First-principles data

- Rb3Cr3Se5S (space group Cm): DFT-PBEsol K0 50 GPa
- orthorhombic BaSnZnSb2 (space group Cmc21), at a pressure of 3 GPa: DFT-PBEsol wavenumber of the lowest-lying optical phonon at the Brillouin zone centre (negative if imaginary) 43.24 cm⁻¹
- rhombohedral NaYBi2O6 (space group R3): DFT-HSE06 E_f -1.77 eV/atom
- tetragonal Sc3RuAg2 (space group P4/mmm): vdW-DF3-opt2 E_f -0.46 eV/atom
- ZrPt2In (space group Pmmm): DFT-r2SCAN calculated band gap 0.00 eV
- Na2SeO4 (space group I-42m), on the lattice of Na2TeO4: DFT-r2SCAN low-frequency dielectric constant 4.3
- K2TeS3 (space group Cc): MACE-MPA-0 (machine-learned potential) E_f -0.75 eV/atom
- cubic Ni3Rh (space group Pm-3m): DFT-r2SCAN V/N 11.5 Å³/atom
- Mg3Al (space group Pm-3m): PET-OMat-S (machine-learned potential) V/N 21.0 Å³/atom
- trigonal SrMgAg2In2 (space group P-3m1): PET-MAD-S 1.6 (machine-learned potential) wavenumber of the lowest-lying optical phonon at the Brillouin zone centre (negative if imaginary) 44.78 cm⁻¹
- full-Heusler MnCo2Ge, at a pressure of 7.5 GPa: PET-OMat-S (machine-learned potential) wavenumber of the lowest-lying optical phonon at the Brillouin zone centre (negative if imaginary) 229.0 cm⁻¹
- rhombohedral Ni6In5Sn (space group R32), [0001]–[1-100] shear strain: +0.75%: DFT-r2SCAN wavenumber of the lowest-lying optical phonon at the Brillouin zone centre (negative if imaginary) 65.84 cm⁻¹
- Ru4AlGe3 (space group Im-3m): DFT (LDA) E_f -0.40 eV/atom
- rhombohedral BaSrRhGe (space group R3m): DFT-HSE06 E_f -0.57 eV/atom
- K5NaO2S (space group Cm): DFT-PBEsol mean K–neighbor distance (2 nearest neighbors) 2.572 Å, mean Na–neighbor distance (2 nearest neighbors) 2.281 Å
- Rb2PdOSe (space group Imm2): DFT-r2SCAN (remark: without LO-TO splitting) highest-frequency Γ mode without LO–TO splitting 417 cm⁻¹
- monoclinic ordered Mg0.75Zn0.25Se0.25Te0.75 (space group Cm): DFT-HSE06 calculated band gap 2.52 eV
- rhombohedral Na4CaSb2 (space group R-3m): DFT-HSE06 electron effective mass m* 0.12 m_0
- rhombohedral KInO2 (space group R-3m): GW (G0W0 from r2SCAN) calculated band gap 3.99 eV
- orthorhombic MgZn2SSe2 (space group Cmc21): PET-OMat-S+D3(BJ) (machine-learned potential) K0 61 GPa
- rhombohedral ordered Sc0.5In0.25Al0.25N (space group R-3m): PET-MAD-S 1.6 (machine-learned potential) wavenumber of the lowest-lying optical phonon at the Brillouin zone centre (negative if imaginary) 127.9 cm⁻¹
- rhombohedral BaPd2Si (space group R-3m): DFT-r2SCAN calculated band gap 0.00 eV
- orthorhombic BaAg2SnO4 (space group I222): DFT-HSE06 K0 67 GPa
- tetragonal YZrTi2P2 (space group I4mm): PET-OMat-S (machine-learned potential) isotropic shear modulus μ (Hill approximation) 73.62 GPa, isotropic Young's modulus in the Voigt–Reuss–Hill (VRH) scheme 182.6 GPa, elastic constant C11 184.4 GPa, elastic constant C12 98.05 GPa, elastic constant C13 70.65 GPa, elastic constant C33 207.5 GPa
- orthorhombic Sc2HfN2 (space group Immm): DFT-r2SCAN ρ(300 K) 28.9 μΩ-cm
- orthorhombic strontium stannate (SrSnO3) (space group Imma): DFT-r2SCAN lattice parameter a 5.717 Å, lattice parameter b 8.050 Å, c 5.763 Å, D_calc 6.368 g/cm^3, mean nearest-neighbour distance 2.145 Å, smallest first-neighbour distance of strontium 2.502 Å [measured: SrSnO3 (orthorhombic, Pnma): density 6.56 g/cm³ (powder, X-ray density)]
- tetragonal Mn2AlSi (space group I4mm): DFT-HSE06 (remark: without LO-TO splitting) highest-frequency Γ mode without LO–TO splitting 519 cm⁻¹
- triclinic AgTeS (space group P1): DFT-PBEsol electron effective mass m* 0.36 m_0
- tetragonal ThSiSe (space group I4/mmm), [110]–[001] shear strain: +3%: DFT-HSE06 (remark: without LO-TO splitting) highest-frequency Γ mode without LO–TO splitting 327 cm⁻¹
- GeSiC2 (space group P-4m2), at 8 GPa: DFT-PBEsol wavenumber of the lowest-lying optical phonon at the Brillouin zone centre (negative if imaginary) 283.6 cm⁻¹, mean high-frequency relative permittivity 7.430, average κL at 300 K 257.0 W/(m K), in-plane (⊥ c) lattice thermal conductivity at 300 K 280.3 W/(m K), c-axis lattice thermal conductivity at 300 K 210.4 W/(m K), isotropic average of the lattice thermal conductivity tensor at 300 K in the absence of isotopic disorder 422.0 W/(m K)
- Ca4Mn4Sn3Ge (space group I4mm): MACE-MPA-0 (machine-learned potential) (remark: not the ground state) elastic constant C44 23.19 GPa, Poisson's ratio (Hill) 0.263, isotropic aggregate VP 3.928 km/s, transverse elastic wave velocity in the polycrystal 2.227 km/s, ΘD (elastic) 254.1 K
- MgLaRu2Ge2 (space group P4mm): PET-OMat-S (machine-learned potential) E_f -0.52 eV/atom